Simulation summary

We ran r2SCAN meta-GGA on SnAuAg₄ (space group C2, monoclinic) (under uniaxial strain of -3.6% in the [001] direction) and found that its volume is 18.1 Å^3/atom.